{"compound": "HfZr2TiO8", "space_group": "#121", "system": "+1.5% [100] uniaxial strain", "method": "r2SCAN", "average electron effective mass [m_0]": 2.90}